YbMgTl$_2$ (space group Fm$\bar{3}$m, #225) / DFT-r2SCAN / theoretical VBM–CBM gap: 0.00 eV
PbCdZnO4 (space group Imma) / DFT-HSE06 / theoretical VBM–CBM gap: 1.21 eV
CrBON (space group Pmc2$_1$, #26) / DFT-r2SCAN / theoretical VBM–CBM gap: 0.80 eV
TbZn$_3$As$_3$ (space group P6$_3$/mmc, #194) / DFT-HSE06 (remark: 4f levels left out) / theoretical VBM–CBM gap: 0.63 eV
Pd$_2$TiTe$_3$ (space group P2$_1$/m, #11) / DFT-HSE06 / theoretical VBM–CBM gap: 0.00 eV
C$_9$H$_{10}$N$_4$O$_2$ (space group P$\bar{1}$, #2) / r²SCAN+rVV10 / theoretical VBM–CBM gap: 2.29 eV
Ta$_4$AlP (space group P4/mcc, #124) / DFT-r2SCAN / theoretical VBM–CBM gap: 0.00 eV
GaCr$_3$TiSe$_8$ (space group R3m, #160) / DFT-HSE06 / theoretical VBM–CBM gap: 1.14 eV
Ni$_{13}$Al$_4$Sb$_2$Si$_2$O$_{28}$ (space group C2/m, #12) / DFT-HSE06 / theoretical VBM–CBM gap: 3.69 eV
TlSrTaS4 (space group P21/m) / DFT-HSE06 / theoretical VBM–CBM gap: 3.35 eV
Cs$_4$Pa$_3$Si$_4$O$_{17}$ (space group C2/m, #12) / DFT-HSE06 / theoretical VBM–CBM gap: 0.21 eV
HfRh2Ag (space group P4/mmm) / DFT-r2SCAN / theoretical VBM–CBM gap: 0.00 eV